Relaxed structures from a DFT study of PtF6 adsorbed on Si-terminated PtSi(011) (axes b < a < c) precovered with 5.1 F per nm²

They can include metastable forms and reference structures, such as a clean host or a free molecule. Learned potentials proposed many of the starting structures, and made any amorphous part.

A slab (F14Pt49Si48), relaxed in rev-vdW-DF2 with the first 48 atoms held:
111
Lattice="13.2958 0 0 -5.9615 11.8844 0 0 0 25" pbc="T T F"
Si 6.135 1.099 6
Si 12.101 1.52 6
Si 1.321 4.07 6
Si 7.286 4.491 6
Si -3.494 7.041 6
Si 2.472 7.462 6
Si 4.988 10.012 6
Si -2.342 10.433 6
Pt 3.877 0.831 6.859
Pt 8.06 2.352 6.859
Pt -0.938 3.802 6.859
Pt 3.245 5.323 6.859
Pt 7.544 6.773 6.859
Pt -1.569 8.294 6.859
Pt 2.729 9.744 6.859
Pt 6.912 11.265 6.859
Pt 10.164 0.376 7.21
Pt 1.167 1.826 7.21
Pt 5.35 3.347 7.21
Pt 9.648 4.797 7.21
Pt 0.535 6.318 7.21
Pt 4.834 7.768 7.21
Pt -4.279 9.289 7.21
Pt 0.019 10.739 7.21
Si 7.906 0.108 8.069
Si 10.422 2.658 8.069
Si 3.091 3.079 8.069
Si 5.607 5.629 8.069
Si -1.723 6.051 8.069
Si 0.793 8.601 8.069
Si 6.758 9.022 8.069
Si -4.021 11.572 8.069
Si 4.608 0.151 9.099
Si 7.124 2.701 9.099
Si -0.206 3.122 9.099
Si 2.31 5.672 9.099
Si 8.275 6.093 9.099
Si -2.505 8.643 9.099
Si 3.461 9.065 9.099
Si 5.977 11.615 9.099
Pt 0.567 0.984 9.958
Pt 4.866 2.433 9.958
Pt 9.049 3.955 9.958
Pt 0.051 5.405 9.958
Pt 4.234 6.926 9.958
Pt 8.533 8.376 9.958
Pt -0.58 9.897 9.958
Pt 3.719 11.347 9.958
Pt 11.164 1.948 10.235
Pt 2.11 3.444 10.239
Pt 6.354 4.918 10.243
Pt 1.537 7.909 10.22
Pt 6.934 0.469 10.263
Pt -2.678 6.422 10.31
Pt 5.803 9.366 10.252
Pt -3.257 10.866 10.266
Si 4.096 4.621 11.047
Si 2.847 1.305 11.065
Si 8.922 1.646 11.081
Si -1.912 4.269 11.078
Si 6.551 7.216 11.13
Si -0.678 7.561 11.149
Si 1.695 10.207 11.076
Si 7.798 10.544 11.06
Si -0.468 1.207 12.271
Si 5.513 1.601 12.288
Si 7.974 4.188 12.287
Si 3.207 7.163 12.278
Si 9.178 7.585 12.278
Si -1.627 10.089 12.313
Si 4.356 10.525 12.273
Si 0.603 4.671 12.438
Pt 10.458 0.943 13.021
Pt 1.534 2.401 13.014
Pt 5.635 3.933 12.998
Pt 10.015 5.321 13.004
Pt 0.926 6.982 12.959
Pt 5.203 8.318 12.993
Pt 3.559 0.416 13.148
Pt -1.245 3.304 13.097
Pt 2.967 4.852 13.117
Pt -3.984 9.888 13.06
Pt 6.658 10.818 13.089
Pt 0.36 11.279 13.069
Pt 7.799 1.9 13.166
Pt 7.234 6.402 13.242
Pt 2.422 9.365 13.166
Pt -1.809 7.831 13.255
Si 1.275 0.169 14.048
Si 4.901 6.094 14.048
Si 3.757 2.722 14.061
Si 9.804 3.104 14.053
Si 0.158 9.001 14.13
Si 2.615 11.637 14.098
Si 7.45 8.728 14.343
Si -1.916 6.058 14.829
F 7.691 5.41 15.381
F 8.652 8.074 15.434
F -0.626 5.353 15.457
F 0.979 0.301 15.613
F 3.972 2.574 15.637
F 9.673 3.183 15.644
F 4.587 6.223 15.604
F 6.636 9.317 15.614
F 0.048 9.149 15.721
F 2.86 11.488 15.67
F -2.781 6.07 16.261
Pt 8.501 6.518 16.847
F 6.746 6.993 17.334
F 8.496 5.039 18.02
F 9.31 7.629 18.174

A slab (F14Pt49Si48), relaxed in rev-vdW-DF2 with the first 48 atoms held:
111
Lattice="13.2958 0 0 -5.9615 11.8844 0 0 0 25" pbc="T T F"
Si 6.135 1.099 6
Si 12.101 1.52 6
Si 1.321 4.07 6
Si 7.286 4.491 6
Si -3.494 7.041 6
Si 2.472 7.462 6
Si 4.988 10.012 6
Si -2.342 10.433 6
Pt 3.877 0.831 6.859
Pt 8.06 2.352 6.859
Pt -0.938 3.802 6.859
Pt 3.245 5.323 6.859
Pt 7.544 6.773 6.859
Pt -1.569 8.294 6.859
Pt 2.729 9.744 6.859
Pt 6.912 11.265 6.859
Pt 10.164 0.376 7.21
Pt 1.167 1.826 7.21
Pt 5.35 3.347 7.21
Pt 9.648 4.797 7.21
Pt 0.535 6.318 7.21
Pt 4.834 7.768 7.21
Pt -4.279 9.289 7.21
Pt 0.019 10.739 7.21
Si 7.906 0.108 8.069
Si 10.422 2.658 8.069
Si 3.091 3.079 8.069
Si 5.607 5.629 8.069
Si -1.723 6.051 8.069
Si 0.793 8.601 8.069
Si 6.758 9.022 8.069
Si -4.021 11.572 8.069
Si 4.608 0.151 9.099
Si 7.124 2.701 9.099
Si -0.206 3.122 9.099
Si 2.31 5.672 9.099
Si 8.275 6.093 9.099
Si -2.505 8.643 9.099
Si 3.461 9.065 9.099
Si 5.977 11.615 9.099
Pt 0.567 0.984 9.958
Pt 4.866 2.433 9.958
Pt 9.049 3.955 9.958
Pt 0.051 5.405 9.958
Pt 4.234 6.926 9.958
Pt 8.533 8.376 9.958
Pt -0.58 9.897 9.958
Pt 3.719 11.347 9.958
Pt 1.541 7.897 10.24
Pt 5.787 9.367 10.229
Pt 6.936 0.471 10.266
Pt 11.184 1.954 10.251
Pt 2.121 3.438 10.273
Pt 6.371 4.922 10.278
Pt -2.684 6.418 10.27
Pt -3.274 10.867 10.273
Si 2.821 1.303 11.09
Si 8.942 1.648 11.069
Si -1.949 4.265 11.074
Si 4.132 4.608 11.066
Si 6.527 7.234 11.082
Si -0.701 7.592 11.111
Si 1.692 10.202 11.059
Si 7.787 10.56 11.098
Si 5.537 1.626 12.248
Si -1.635 10.12 12.226
Si -0.402 1.165 12.346
Si 8.04 4.199 12.299
Si 0.741 4.515 12.318
Si 3.191 7.113 12.286
Si 9.211 7.609 12.329
Si 4.337 10.521 12.286
Pt 0.835 6.848 12.932
Pt 10.485 0.978 13.018
Pt 5.181 8.28 13.021
Pt 0.405 11.283 13.029
Pt 3.63 0.403 13.098
Pt 1.603 2.29 13.125
Pt -1.23 3.358 13.141
Pt 5.703 3.902 13.117
Pt 3.044 4.821 13.121
Pt 10.043 5.378 13.061
Pt 2.398 9.307 13.103
Pt -4.001 9.942 13.124
Pt 6.567 10.765 13.075
Pt 7.832 1.914 13.15
Pt 7.259 6.373 13.174
Pt -1.782 7.89 13.23
Si 2.632 11.615 14.043
Si 9.806 3.119 14.081
Si -1.006 5.696 14.071
Si 4.973 6.061 14.073
Si 7.412 8.704 14.078
Si 3.951 2.668 14.349
Si -0.086 9.288 14.354
Si 1.534 0.151 14.457
F 5.046 1.643 15.319
F 0.184 0.259 15.354
F -1.264 10.104 15.355
F -0.727 5.494 15.634
F 4.672 6.221 15.635
F 0.754 8.751 15.618
F 2.919 11.399 15.599
F 9.545 3.245 15.653
F 3.307 3.268 15.703
F 7.563 8.557 15.665
F 2.431 0.193 15.969
Pt -1.519 11.875 16.555
F 0.301 11.71 17.038
F 4.121 1.401 17.772
F -2.087 10.527 17.754

A slab (F14Pt49Si48), relaxed in rev-vdW-DF2 with the first 48 atoms held:
111
Lattice="13.2958 0 0 -5.9615 11.8844 0 0 0 25" pbc="T T F"
Si 6.135 1.099 6
Si 12.101 1.52 6
Si 1.321 4.07 6
Si 7.286 4.491 6
Si -3.494 7.041 6
Si 2.472 7.462 6
Si 4.988 10.012 6
Si -2.342 10.433 6
Pt 3.877 0.831 6.859
Pt 8.06 2.352 6.859
Pt -0.938 3.802 6.859
Pt 3.245 5.323 6.859
Pt 7.544 6.773 6.859
Pt -1.569 8.294 6.859
Pt 2.729 9.744 6.859
Pt 6.912 11.265 6.859
Pt 10.164 0.376 7.21
Pt 1.167 1.826 7.21
Pt 5.35 3.347 7.21
Pt 9.648 4.797 7.21
Pt 0.535 6.318 7.21
Pt 4.834 7.768 7.21
Pt -4.279 9.289 7.21
Pt 0.019 10.739 7.21
Si 7.906 0.108 8.069
Si 10.422 2.658 8.069
Si 3.091 3.079 8.069
Si 5.607 5.629 8.069
Si -1.723 6.051 8.069
Si 0.793 8.601 8.069
Si 6.758 9.022 8.069
Si -4.021 11.572 8.069
Si 4.608 0.151 9.099
Si 7.124 2.701 9.099
Si -0.206 3.122 9.099
Si 2.31 5.672 9.099
Si 8.275 6.093 9.099
Si -2.505 8.643 9.099
Si 3.461 9.065 9.099
Si 5.977 11.615 9.099
Pt 0.567 0.984 9.958
Pt 4.866 2.433 9.958
Pt 9.049 3.955 9.958
Pt 0.051 5.405 9.958
Pt 4.234 6.926 9.958
Pt 8.533 8.376 9.958
Pt -0.58 9.897 9.958
Pt 3.719 11.347 9.958
Pt 6.933 0.479 10.228
Pt 6.356 4.935 10.223
Pt -3.277 10.858 10.248
Pt 11.163 1.94 10.267
Pt 2.138 3.445 10.306
Pt -2.686 6.403 10.273
Pt 1.555 7.922 10.294
Pt 5.793 9.371 10.259
Si 2.921 1.295 11.077
Si 8.915 1.629 11.05
Si -1.954 4.257 11.105
Si 4.136 4.592 11.149
Si 6.515 7.227 11.079
Si -0.698 7.591 11.087
Si 1.716 10.235 11.121
Si 7.782 10.553 11.076
Si 4.367 10.486 12.213
Si -0.543 1.207 12.259
Si 8.016 4.2 12.294
Si 0.693 4.624 12.26
Si 3.186 7.14 12.3
Si 9.18 7.555 12.289
Si -1.654 10.095 12.28
Si 5.401 1.691 12.428
Pt 0.326 11.268 12.876
Pt 10.423 0.895 13.049
Pt 7.778 1.908 13.048
Pt 1.494 2.354 12.976
Pt 5.718 4.006 12.965
Pt 3.548 0.335 13.111
Pt 10.003 5.36 13.078
Pt 0.845 6.928 13.07
Pt 5.18 8.296 13.051
Pt -3.995 9.848 13.065
Pt -1.27 3.412 13.19
Pt 2.991 4.892 13.245
Pt 7.238 6.388 13.173
Pt -1.827 7.835 13.164
Pt 2.449 9.369 13.24
Pt 6.655 10.812 13.157
Si 1.302 0.155 14
Si 9.694 3.063 14.053
Si -1.05 5.721 14.109
Si 4.969 6.027 14.13
Si 7.414 8.656 14.114
Si 0.166 9.131 14.076
Si 3.2 11.321 14.521
Si 2.622 3.259 14.884
F 8.047 0.135 15.45
F -1.116 2.322 15.374
F 9.375 3.204 15.61
F -0.172 9.307 15.631
F 4.219 10.713 15.599
F 1.092 0.308 15.662
F 3.737 2.446 15.678
F -0.783 5.53 15.671
F 4.855 6.195 15.72
F 7.641 8.515 15.689
F 1.517 3.498 16.118
Pt 0.19 1.921 16.836
F 12.308 0.565 17.408
F -0.58 3.308 17.85
F 1.503 1.507 18.166

A slab (F14Pt49Si48), relaxed in rev-vdW-DF2 with the first 48 atoms held:
111
Lattice="13.2958 0 0 -5.9615 11.8844 0 0 0 25" pbc="T T F"
Si 6.135 1.099 6
Si 12.101 1.52 6
Si 1.321 4.07 6
Si 7.286 4.491 6
Si -3.494 7.041 6
Si 2.472 7.462 6
Si 4.988 10.012 6
Si -2.342 10.433 6
Pt 3.877 0.831 6.859
Pt 8.06 2.352 6.859
Pt -0.938 3.802 6.859
Pt 3.245 5.323 6.859
Pt 7.544 6.773 6.859
Pt -1.569 8.294 6.859
Pt 2.729 9.744 6.859
Pt 6.912 11.265 6.859
Pt 10.164 0.376 7.21
Pt 1.167 1.826 7.21
Pt 5.35 3.347 7.21
Pt 9.648 4.797 7.21
Pt 0.535 6.318 7.21
Pt 4.834 7.768 7.21
Pt -4.279 9.289 7.21
Pt 0.019 10.739 7.21
Si 7.906 0.108 8.069
Si 10.422 2.658 8.069
Si 3.091 3.079 8.069
Si 5.607 5.629 8.069
Si -1.723 6.051 8.069
Si 0.793 8.601 8.069
Si 6.758 9.022 8.069
Si -4.021 11.572 8.069
Si 4.608 0.151 9.099
Si 7.124 2.701 9.099
Si -0.206 3.122 9.099
Si 2.31 5.672 9.099
Si 8.275 6.093 9.099
Si -2.505 8.643 9.099
Si 3.461 9.065 9.099
Si 5.977 11.615 9.099
Pt 0.567 0.984 9.958
Pt 4.866 2.433 9.958
Pt 9.049 3.955 9.958
Pt 0.051 5.405 9.958
Pt 4.234 6.926 9.958
Pt 8.533 8.376 9.958
Pt -0.58 9.897 9.958
Pt 3.719 11.347 9.958
Pt 6.357 4.923 10.244
Pt -2.703 6.417 10.247
Pt -3.28 10.873 10.218
Pt 6.939 0.471 10.262
Pt 11.18 1.948 10.255
Pt 2.122 3.441 10.254
Pt 1.54 7.886 10.255
Pt 5.816 9.396 10.298
Si 2.843 1.288 11.061
Si 8.945 1.631 11.094
Si -1.969 4.271 11.065
Si 4.117 4.617 11.075
Si 6.566 7.249 11.121
Si -0.712 7.582 11.06
Si 1.716 10.205 11.054
Si 7.808 10.525 11.168
Si -0.477 1.119 12.314
Si 5.52 1.621 12.274
Si 8.01 4.16 12.284
Si 0.691 4.556 12.286
Si 3.189 7.134 12.281
Si -1.59 10.102 12.28
Si 4.382 10.513 12.285
Si 9.089 7.632 12.491
Pt 10.449 0.941 13.045
Pt 1.515 2.34 13.021
Pt 5.645 3.912 13.041
Pt 10.016 5.348 13.028
Pt 0.848 6.871 13.036
Pt 5.165 8.27 12.97
Pt -3.866 9.929 12.974
Pt 0.376 11.292 13.037
Pt 3.596 0.435 13.134
Pt -1.264 3.35 13.134
Pt 2.987 4.853 13.147
Pt 7.252 6.27 13.124
Pt -1.818 7.802 13.141
Pt 2.39 9.314 13.134
Pt 7.803 1.89 13.164
Pt 6.686 10.741 13.285
Si 1.326 0.08 14.104
Si 3.754 2.708 14.079
Si 9.769 3.12 14.102
Si -1.046 5.655 14.067
Si 5.008 6.097 14.061
Si 0.126 9.033 14.077
Si 2.591 11.613 14.075
Si 6.33 9.533 15.309
F -0.836 5.492 15.641
F 4.705 6.178 15.629
F 1.376 0.352 15.676
F 11.529 0.786 15.656
F 3.982 2.544 15.651
F 9.499 3.292 15.662
F 6.917 8.107 15.725
F -0.109 9.163 15.652
F 2.721 11.419 15.65
F 4.85 9.714 16.047
F 7.099 10.411 16.55
Pt 5.493 11.593 17.325
F 9.911 0.628 17.9
F 12.495 1.043 18.144
F 5.43 10.428 18.845

A slab (F14Pt49Si48), relaxed in rev-vdW-DF2 with the first 48 atoms held:
111
Lattice="13.2958 0 0 -5.9615 11.8844 0 0 0 25" pbc="T T F"
Si 6.135 1.099 6
Si 12.101 1.52 6
Si 1.321 4.07 6
Si 7.286 4.491 6
Si -3.494 7.041 6
Si 2.472 7.462 6
Si 4.988 10.012 6
Si -2.342 10.433 6
Pt 3.877 0.831 6.859
Pt 8.06 2.352 6.859
Pt -0.938 3.802 6.859
Pt 3.245 5.323 6.859
Pt 7.544 6.773 6.859
Pt -1.569 8.294 6.859
Pt 2.729 9.744 6.859
Pt 6.912 11.265 6.859
Pt 10.164 0.376 7.21
Pt 1.167 1.826 7.21
Pt 5.35 3.347 7.21
Pt 9.648 4.797 7.21
Pt 0.535 6.318 7.21
Pt 4.834 7.768 7.21
Pt -4.279 9.289 7.21
Pt 0.019 10.739 7.21
Si 7.906 0.108 8.069
Si 10.422 2.658 8.069
Si 3.091 3.079 8.069
Si 5.607 5.629 8.069
Si -1.723 6.051 8.069
Si 0.793 8.601 8.069
Si 6.758 9.022 8.069
Si -4.021 11.572 8.069
Si 4.608 0.151 9.099
Si 7.124 2.701 9.099
Si -0.206 3.122 9.099
Si 2.31 5.672 9.099
Si 8.275 6.093 9.099
Si -2.505 8.643 9.099
Si 3.461 9.065 9.099
Si 5.977 11.615 9.099
Pt 0.567 0.984 9.958
Pt 4.866 2.433 9.958
Pt 9.049 3.955 9.958
Pt 0.051 5.405 9.958
Pt 4.234 6.926 9.958
Pt 8.533 8.376 9.958
Pt -0.58 9.897 9.958
Pt 3.719 11.347 9.958
Pt 11.169 1.948 10.234
Pt 6.343 4.936 10.21
Pt -2.704 6.402 10.242
Pt 1.549 7.913 10.232
Pt -3.265 10.859 10.24
Pt 2.186 3.451 10.321
Pt 5.828 9.4 10.326
Pt 6.912 0.472 10.376
Si 2.918 1.274 11.112
Si 8.928 1.647 11.072
Si -1.937 4.265 11.06
Si 6.5 7.213 11.079
Si -0.702 7.617 11.11
Si 1.687 10.206 11.084
Si 7.82 10.579 11.145
Si 4.124 4.651 11.226
Si -0.465 1.193 12.199
Si 3.228 7.056 12.232
Si 8.055 4.153 12.27
Si 0.807 4.538 12.296
Si 9.239 7.515 12.268
Si -1.528 10.093 12.323
Si 4.45 10.494 12.282
Si 5.492 1.593 12.422
Pt 5.763 3.87 12.814
Pt 0.856 6.839 12.841
Pt 10.533 0.947 12.968
Pt 1.498 2.294 12.951
Pt -3.989 9.784 12.952
Pt 3.609 0.369 13.117
Pt -1.207 3.401 13.131
Pt 10.043 5.3 13.057
Pt 7.326 6.39 13.091
Pt -1.86 7.851 13.117
Pt 5.211 8.25 13.088
Pt 2.501 9.328 13.059
Pt 7.87 1.864 13.176
Pt 0.402 11.284 13.234
Pt 6.726 10.844 13.26
Pt 3.095 4.873 13.425
Si -0.978 5.762 14.02
Si 2.722 11.577 14.035
Si 9.815 3.071 14.082
Si 7.431 8.664 14.128
Si 0.786 0.583 14.499
Si 4.474 6.486 14.581
F 5.696 5.872 15.437
F -1.152 9.227 15.441
Si -0.075 10.412 15.359
Si 2.767 3.739 15.478
Pt 2.696 0.153 15.634
F -0.29 1.065 15.603
F -0.77 5.618 15.6
F 3.136 11.485 15.579
F 3.443 2.199 15.697
F 9.616 3.162 15.667
F 3.559 7.227 15.671
F 7.623 8.338 15.68
F 1.279 3.5 16.018
F -3.717 10.205 15.957
F 1.168 9.807 16.149
F -0.696 11.553 16.321
F 3.518 4.457 16.694

A slab (F8Pt48Si48), relaxed in rev-vdW-DF2 with the first 48 atoms held:
104
Lattice="13.2958 0 0 -5.9615 11.8844 0 0 0 25" pbc="T T F"
Si 6.135 1.099 6
Si 12.101 1.52 6
Si 1.321 4.07 6
Si 7.286 4.491 6
Si -3.494 7.041 6
Si 2.472 7.462 6
Si 4.988 10.012 6
Si -2.342 10.433 6
Pt 3.877 0.831 6.859
Pt 8.06 2.352 6.859
Pt -0.938 3.802 6.859
Pt 3.245 5.323 6.859
Pt 7.544 6.773 6.859
Pt -1.569 8.294 6.859
Pt 2.729 9.744 6.859
Pt 6.912 11.265 6.859
Pt 10.164 0.376 7.21
Pt 1.167 1.826 7.21
Pt 5.35 3.347 7.21
Pt 9.648 4.797 7.21
Pt 0.535 6.318 7.21
Pt 4.834 7.768 7.21
Pt -4.279 9.289 7.21
Pt 0.019 10.739 7.21
Si 7.906 0.108 8.069
Si 10.422 2.658 8.069
Si 3.091 3.079 8.069
Si 5.607 5.629 8.069
Si -1.723 6.051 8.069
Si 0.793 8.601 8.069
Si 6.758 9.022 8.069
Si -4.021 11.572 8.069
Si 4.608 0.151 9.099
Si 7.124 2.701 9.099
Si -0.206 3.122 9.099
Si 2.31 5.672 9.099
Si 8.275 6.093 9.099
Si -2.505 8.643 9.099
Si 3.461 9.065 9.099
Si 5.977 11.615 9.099
Pt 0.567 0.984 9.958
Pt 4.866 2.433 9.958
Pt 9.049 3.955 9.958
Pt 0.051 5.405 9.958
Pt 4.234 6.926 9.958
Pt 8.533 8.376 9.958
Pt -0.58 9.897 9.958
Pt 3.719 11.347 9.958
Pt 6.938 0.467 10.27
Pt 11.177 1.955 10.27
Pt 2.124 3.438 10.271
Pt 6.362 4.926 10.27
Pt -2.691 6.41 10.27
Pt 1.548 7.898 10.27
Pt 5.791 9.381 10.27
Pt -3.266 10.868 10.27
Si 2.852 1.295 11.079
Si 8.935 1.644 11.078
Si -1.962 4.266 11.078
Si 4.12 4.615 11.078
Si 6.519 7.237 11.079
Si -0.694 7.586 11.077
Si 1.705 10.208 11.079
Si 7.787 10.557 11.077
Si -0.454 1.203 12.29
Si 5.522 1.617 12.29
Si 8.027 4.174 12.29
Si 0.709 4.588 12.29
Si 3.213 7.145 12.29
Si 9.19 7.559 12.29
Si -1.602 10.116 12.29
Si 4.375 10.531 12.29
Pt 10.496 0.954 13.071
Pt 1.537 2.38 13.073
Pt 5.682 3.924 13.071
Pt 10.02 5.351 13.072
Pt 0.869 6.895 13.069
Pt 5.205 8.323 13.072
Pt -3.947 9.866 13.071
Pt 0.39 11.294 13.073
Pt 3.569 0.414 13.168
Pt 7.828 1.888 13.168
Pt -1.244 3.384 13.167
Pt 3.014 4.86 13.168
Pt 7.237 6.356 13.168
Pt -1.8 7.83 13.168
Pt 2.422 9.327 13.167
Pt 6.681 10.802 13.167
Si 1.302 0.14 14.105
Si 3.786 2.711 14.106
Si 9.784 3.112 14.105
Si -1.028 5.682 14.104
Si 4.97 6.083 14.106
Si 7.452 8.653 14.105
Si 0.155 9.054 14.105
Si 2.639 11.624 14.106
F 1.043 0.273 15.681
F 4.021 2.541 15.682
F 9.528 3.246 15.681
F -0.793 5.513 15.68
F 4.712 6.217 15.682
F 7.682 8.489 15.683
F -0.102 9.186 15.681
F 2.874 11.454 15.682
